Calculated properties

Calculations on a Ga atom (neighbours O at 1.85, 1.88 and 1.92 Å; H at 1.93 Å; nearest metal Ga at 2.59 Å; 1.86 Å from the defect) with the most spin in its sphere at an O vacancy holding one H (charge 0; as H on metal; the missing O was bonded to 3 Ga; nearest metals Ga at 1.7 Å, Ga at 1.9 Å, Ga at 2.2 Å, Ga at 3.0 Å and Zn at 3.4 Å) in amorphous phase of InGaZnO₄ (3 K/ps quench) with LAK on r²SCAN geometries (remark: a learned potential made the glass; this form is never the stable one in HSE06) yield a net s spin on the atom (in its PAW sphere) of 0.075 electrons, a net p spin on the atom (in its PAW sphere) of 0.076 electrons and a net d spin on the atom (in its PAW sphere) of 0.012 electrons.